Simulation summary

the (110) tetragonal Co4NbTi5 surface [P4/mmm] (6.3 Å thin film) was studied in r2SCAN (remark: doubtful), where its E_surf equals 2.2 J/m².

Within LDA, the (100) surface of beta-PtO2 [Pnnm] (11.2 Å film) (remark: doubtful: it includes the strain energy of another functional's geometry) is found to have an E_surf of 2.2 J/m².

the (100) tetragonal SnRuCa surface [P4/nmm] (11.3 Å thin film) was studied in HISS (remark: doubtful: it includes the strain energy of another functional's geometry), where its E_surf equals 1.3 J/m².

Within PBEsol, the (001) orthorhombic NbScB3 surface [Cmcm] (10.9 Å thin film) is found to have an E_surf of 3.5 J/m².

The (110) surface of Ag5Al2 [I4/mmm] (10.8 Å film) was studied in HSEsol (remark: doubtful: it includes the strain energy of another functional's geometry), where its E_surf equals 1.1 J/m².

the (10-10) trigonal LaLi2NaP2 surface [P-3m1] (11.1 Å thin film) was studied in r2SCAN+SOC, where its E_surf equals 1.2 J/m².

Within vdW-DF-cx, the (001) orthorhombic YGeBi surface [Cmcm] (8.3 Å thin film) (remark: doubtful: it includes the strain energy of another functional's geometry) is found to have an E_surf of 0.9 J/m².

Within r2SCAN-L, the (10-10) surface of Nb6FeAs2 [P-62m] (18.3 Å film) (remark: doubtful: it includes the strain energy of another functional's geometry) is found to have an E_surf of 1.6 J/m².

The (11-20) surface of TaRuGe [P-6m2] (4.3 Å film) was studied in r2SCAN, where its E_surf equals 2.1 J/m².

Within r2SCAN+SOC, the (11-20) surface of Ba2AgCu [R3m] (4.6 Å film) (remark: doubtful: it includes the strain energy of another functional's geometry) is found to have an E_surf of 0.5 J/m².

Within optB88-vdW, the (001) tetragonal Cu2Pt surface [I41/amd] (16.7 Å thin film) (remark: doubtful: it includes the strain energy of another functional's geometry) is found to have an E_surf of 2.0 J/m².

The (100) surface of Rh2InSn [I4/mmm] (8.7 Å film) was studied in rev-vdW-DF2 (remark: doubtful: it includes the strain energy of another functional's geometry), where its E_surf equals 1.1 J/m².

Within HSE06, the (100) orthorhombic Ga4InAsSb4 surface [Imm2] (4.3 Å thin film) is found to have an E_surf of 0.4 J/m².

Within r2SCAN+rVV10, the (110) surface of MgRuNiGa [F-43m] (8.4 Å film) is found to have an E_surf of 2.0 J/m².

the (0001) hexagonal CaSr3Ba3 surface [P63/m] (13.7 Å thin film) was studied in PBEsol, where its E_surf equals 0.4 J/m².

The (010) surface of Hf2Mo3Si4 [P21/c] (10.0 Å film) was studied in PET-OMAD-S (machine-learned potential), where its E_surf equals 2.5 J/m².